DFT results

Crystal & Symmetry & Functional & Crystallographic density D$_{x}$ [g/cc] & Energy above the lowest-energy combination of other phases [meV per atom] & E$_{coh}$ per atom [eV atom⁻¹] & DOS at the Fermi level [per eV per atom] \\
\hline
BiZn$_{2}$Ba$_{7}$ & #1 & DFT-r2SCAN & 4.44 & 45 & 2.30 & 0.64 \\